{"compound": "MnNi₂Ir", "space_group": "I4̄m2", "method": "r2SCAN meta-GGA", "Fermi-level density of states g(E_F) in the presence of SOC [per eV per atom]": 0.74, "SOC-corrected cohesive energy [eV/atom]": 4.88}
{"compound": "LaTh₃As₄", "space_group": "Cmmm", "method": "r²SCAN+rVV10", "Fermi-level density of states g(E_F) in the presence of SOC [per eV per atom]": 0.52}
{"compound": "ScCrTe₄", "space_group": "Imma", "method": "r²SCAN+rVV10", "Fermi-level density of states g(E_F) in the presence of SOC [per eV per atom]": 0.37}
{"compound": "Bi3TcO7", "space_group": "P21", "method": "r2SCAN meta-GGA", "Fermi-level density of states g(E_F) in the presence of SOC [per eV per atom]": 0.20}
{"compound": "ScIrAl", "space_group": "Pnma", "method": "r2SCAN meta-GGA", "Fermi-level density of states g(E_F) in the presence of SOC [per eV per atom]": 0.51, "SOC-corrected cohesive energy [eV/atom]": 5.69}
{"compound": "Hf₄AlC₂N", "space_group": "P6₃/mmc", "method": "r2SCAN meta-GGA", "Fermi-level density of states g(E_F) in the presence of SOC [per eV per atom]": 0.36, "SOC-corrected cohesive energy [eV/atom]": 7.13}
{"compound": "CaMg₂Au₂", "space_group": "I4/mmm", "method": "r2SCAN meta-GGA", "Fermi-level density of states g(E_F) in the presence of SOC [per eV per atom]": 0.41}
{"compound": "Y₂Pd₄Ga₃Sn", "space_group": "P4̄m2", "method": "r2SCAN meta-GGA", "Fermi-level density of states g(E_F) in the presence of SOC [per eV per atom]": 0.52}
{"compound": "Ti₆RhPt₅", "space_group": "C2/m", "method": "r2SCAN meta-GGA", "Fermi-level density of states g(E_F) in the presence of SOC [per eV per atom]": 0.63, "SOC-corrected cohesive energy [eV/atom]": 5.85}
{"compound": "Sr₄Au", "space_group": "Pm3̄m", "method": "r2SCAN meta-GGA", "Fermi-level density of states g(E_F) in the presence of SOC [per eV per atom]": 0.74}
{"compound": "Mg₂Ag₈Sb", "space_group": "C2/m", "method": "r2SCAN meta-GGA", "Fermi-level density of states g(E_F) in the presence of SOC [per eV per atom]": 0.29}
{"compound": "Cu₁₃Au₂", "space_group": "P1̄", "method": "r2SCAN meta-GGA", "Fermi-level density of states g(E_F) in the presence of SOC [per eV per atom]": 0.28}